Calculated properties

[HSE06 hybrid DFT] 4H-CSi (space group P6_3mc), Be incorporated on the Si sublattice paired with vanadium incorporated on the Si sublattice, 4H polytype, charge -2, spin 1/2, on the hexagonal site of Si and the quasi-cubic site of Si, about Cs symmetry, nucleus: V with 4 C at 1.85 to 2.09 Å, part of the defect and with the most spin: net spin on the atom (in its Voronoi cell) = 1.049 electrons, net s spin on the atom (in its PAW sphere) = 0.009 electrons, net p spin on the atom (in its PAW sphere) = 0.001 electrons, net d spin on the atom (in its PAW sphere) = 1.015 electrons
[r2SCAN on HSE06 geometries] O4SiZr (space group I4_1/amd), Al incorporated on the Si sublattice paired with Y incorporated on the Zr sublattice, charge -1, spin 1/2, about Cs symmetry, nucleus: Si with 4 O at 1.61 to 1.63 Å, 4.02 Å from the atom with the most spin: net spin on the atom (in its Voronoi cell) = 0.000 electrons
[PBEsol on HSE06 geometries] diamond-cubic Ge (space group Fd-3m), vacancy paired with an interstitial H atom, at the measured lattice, charge -2, spin 1/2, about Cs symmetry, nucleus: Ge with 4 Ge at 2.45 to 2.49 Å, 4.31 Å from the atom with the most spin, mean of 2 alike (remark: probably depends on the cell's size; sensitive to the k-mesh): net spin on the atom (in its Voronoi cell) = 0.030 electrons
[PBEsol on HSE06 geometries] monoclinic HfO2, Nb incorporated on the Hf sublattice paired with an interstitial N atom, charge +1, spin 1/2, about C1 symmetry, nucleus: Hf with 6 O at 2.03 to 2.24 Å and 1 N at 2.21 Å, 2.21 Å from the atom with the most spin (remark: this charge is never the stable one): net spin on the atom (in its Voronoi cell) = 0.004 electrons
[PBEsol on HSE06 geometries] wurtzite AlN (space group P6_3mc), Ru incorporated on the Al sublattice, charge +2, spin 1/2, about Cs symmetry, nucleus: Ru with 4 N at 1.86 to 1.96 Å, part of the defect and with the most spin: net spin on the atom (in its Voronoi cell) = 0.584 electrons
[PBEsol on HSE06 geometries] zinc blende AsGa, interstitial Ta atom, charge +1, spin 1, about C3v symmetry, nucleus: Ga with 4 As at 2.39 to 2.61 Å and 1 Ta at 2.52 Å, 2.52 Å from the atom with the most spin: net spin on the atom (in its Voronoi cell) = 0.014 electrons
[HSE06 hybrid DFT] hexagonal La2O3 (space group P-3m1), N incorporated on the O sublattice paired with Si incorporated on the La sublattice, charge -1, spin 1/2, on the O site with 4 La at a mean 2.39 Å, about C1 symmetry, nucleus: La with 7 O at 2.40 to 2.91 Å, 3.81 Å from the atom with the most spin (remark: this charge is never the stable one; the cell is far too small for this state): net spin on the atom (in its Voronoi cell) = 0.123 electrons, net s spin on the atom (in its PAW sphere) = 0.001 electrons, net p spin on the atom (in its PAW sphere) = 0.006 electrons, net d spin on the atom (in its PAW sphere) = 0.046 electrons, net f spin on the atom (in its PAW sphere) = 0.010 electrons
[PBEsol on HSE06 geometries] alpha-Al2O3, Zn incorporated on the Al sublattice paired with an interstitial Cu atom, charge +1, spin 1/2, about C1 symmetry, nucleus: Cu with 6 O at 1.95 to 2.09 Å, 1 Zn at 2.18 Å and 1 Al at 2.28 Å, part of the defect and with the most spin: net spin on the atom (in its Voronoi cell) = 0.560 electrons
[PBEsol on HSE06 geometries] β-Si3N4 (space group P63/m), Hg on Si's site, charge -1, spin 1/2, about Cs symmetry, nucleus: Hg with 4 N at 2.07 to 2.16 Å, part of the defect, 2.16 Å from the atom with the most spin: net spin on the atom (in its Voronoi cell) = 0.148 electrons
[PBEsol on HSE06 geometries] cubic O3Y2, Zr incorporated on the Y sublattice, charge 0, spin 1/2, on the Y site with 6 O at a mean 2.28 Å, about C3 symmetry, nucleus: Y with 6 O at 2.25 to 2.33 Å, 3.52 Å from the atom with the most spin, mean of 3 alike: net spin on the atom (in its Voronoi cell) = 0.005 electrons
[r2SCAN on HSE06 geometries] hexagonal GaN, Mo incorporated on the Ga sublattice, charge +2, spin 1/2, about Cs symmetry, nucleus: Mo with 4 N at 1.90 to 1.93 Å, part of the defect and with the most spin: net spin on the atom (in its Voronoi cell) = 0.740 electrons
[r2SCAN on HSE06 geometries] alpha-quartz O2Si, Al incorporated on the Si sublattice paired with Hf incorporated on the Si sublattice, charge 0, spin 1/2, about C1 symmetry, nucleus: Si with 4 O at 1.60 to 1.62 Å, 3.48 Å from the atom with the most spin (remark: HSE06, which gave the structure, may spread the hole too far): net spin on the atom (in its Voronoi cell) = -0.002 electrons
[DD-PBE0 on HSE06 geometries] ordered Hf0.5Zr0.5O2 (space group Pc), Al incorporated on the Zr sublattice paired with La incorporated on the Zr sublattice, polar orthorhombic phase, Hf and Zr in alternate (001) planes, charge -1, spin 1/2, about C1 symmetry, nucleus: La with 8 O at 2.31 to 2.90 Å, part of the defect, 4.48 Å from the atom with the most spin (remark: this charge is never the stable one): net spin on the atom (in its Voronoi cell) = 0.017 electrons
[HSE06 hybrid DFT] diamond cubic Si (space group Fd-3m), substitutional Zn dopant paired with an interstitial Ni atom, charge 0, spin 1, about C3v symmetry, nucleus: Si with 4 Si at 2.34 to 2.36 Å, 4.92 Å from the atom with the most spin, mean of 3 alike (remark: the ground state is unsure): net spin on the atom (in its Voronoi cell) = 0.020 electrons, net s spin on the atom (in its PAW sphere) = 0.002 electrons, net p spin on the atom (in its PAW sphere) = 0.010 electrons
[HSE06 hybrid DFT] tetragonal O3SrTi (space group I4/mcm), Au incorporated on the Ti sublattice, charge 0, spin 1/2, about C1 symmetry, nucleus: Ti with 6 O at 1.83 to 2.02 Å, 3.95 Å from the atom with the most spin (remark: this charge is never the stable one; some of the distortion may be the host's own): net spin on the atom (in its Voronoi cell) = 0.029 electrons, net s spin on the atom (in its PAW sphere) = 0.004 electrons, net p spin on the atom (in its PAW sphere) = 0.007 electrons, net d spin on the atom (in its PAW sphere) = 0.029 electrons
[HSE06 hybrid DFT] anatase O2Ti, vanadium incorporated on the Ti sublattice, charge 0, spin 1/2, about Cs symmetry, nucleus: Ti with 6 O at 1.90 to 1.99 Å, 3.77 Å from the atom with the most spin, mean of 2 alike: net spin on the atom (in its Voronoi cell) = 0.005 electrons, net d spin on the atom (in its PAW sphere) = 0.005 electrons